Calculated properties

Formula & System & Method & Remark & Result \\
\hline
hydroxylated α-Al₂O₃(0001) slab bearing 15.3 bridging OH per square nanometer of surface & band of the Al-O stretch of OH bonded to two Al (one mode per cell) at the reacting site after the step O-H* + SiMe3Cl → O-SiMe3* + HCl, computational cell 1.4 nm² in area & PBEsol & not checked against measurements; the product may have lower forms; less sure, as it couples to atoms that were held; rough, from few k-points & IR intensity per cell summed over both in-plane directions 270 km/mol \\
hydrogen-terminated Ge(111) surface & band of the antisymmetric As-H stretch of AsH2 bonded to Ge (one mode per cell) at the reacting site after the step AsH3(g) + H* → AsH2* + H2(g) (at a surface Ge atom), computational cell 1.2 nm² in area & r2SCAN+rVV10 & not checked against measurements; the product may have lower forms & surface-normal component of the infrared intensity per cell 0.0 km/mol \\
α-cristobalite SiO₂(101) surface with 4.9 single silanol groups per nm² & band of the O-H stretch of weakly hydrogen-bonded OH bonded to Si (the lower in wavenumber of 2 such; 3 modes per cell) at the reacting site before the step O-H* + Hf(OMe)4 → O-Hf(OMe)3* + MeOH, computational cell 1.6 nm² in area & r2SCAN+rVV10 & not checked against measurements & surface-normal component of the infrared intensity per cell 53 km/mol \\
amorphous InGaZnO₄ slab bearing 6.9 OH per square nanometer of surface & band of the twist of SiH2 bonded to two O (mixed with the bend of OH bonded to two Zn; one mode per cell) at the reacting site after the step O-H* + O-SiH3* → (O)2SiH2* + H2 (earlier: SiH3(NiPr2) binds at O-H and loses NiPr2 as HNiPr2), computational cell 1.2 nm² in area & r2SCAN+rVV10 & not checked against measurements; one small patch, and a learned potential made the glass; the product may have lower forms & surface-normal component of the infrared intensity per cell 1.3 km/mol \\
bare Co(0001) & band of the Mo-O stretch of O bonded to two Co and Mo (one mode per cell) at the reacting site after the step MoO2Cl2 → MoO2Cl* + Cl*, 0.8 nm² cell & rev-vdW-DF2 & not checked against measurements; the product may have lower forms & surface-normal component of the infrared intensity per cell 0.0 km/mol \\
β-Si₃N₄(0001) with surface densities of 6.0 nm⁻² for NH₂ and 6.0 nm⁻² for NH & band of the twist of CH2 bonded to two C (mixed with the twist of CH2 bonded to C and Si; one mode per cell) at the reacting site after the step N-H* + Si(nPr)(OMe)3 → N-Si(nPr)(OMe)2* + MeOH, computational cell 1.5 nm² in area & PBEsol & not checked against measurements; the product may have lower forms; rough, from few k-points & IR intensity per cell summed over both in-plane directions 0.7 km/mol \\
La₂O₃(0001) (hexagonal, hydroxylated, 10.0 OH/nm²) & band of the bend of OH bonded to three La (the highest in wavenumber of 4 such; one mode per cell) at the reacting site before the step O-H* + O-HfCl3* → (O)2HfCl2* + HCl (earlier: HfCl4 binds at O-H and loses Cl as HCl), computational cell 1.2 nm² in area & PBEsol & not checked against measurements; one of several forms of this termination; rough, from few k-points & IR intensity per cell summed over both in-plane directions 130 km/mol \\
hydroxylated monoclinic HfO2(-111), with 2.3 terminal OH and 2.3 bridging OH per nm² & band of the Hf-O stretch of OH bonded to two Hf (mixed with the Hf-F stretch of F bonded to Hf and W; the higher in wavenumber of 2 such; one mode per cell) at the reacting site after the step O-H* + WF6 → O-WF5* + HF, 1.3 nm² cell & rev-vdW-DF2 & not checked against measurements; other bonds also changed, which the equation doesn't show; the product may have lower forms; less sure, as it couples to atoms that were held & surface-normal component of the infrared intensity per cell 2.9 km/mol \\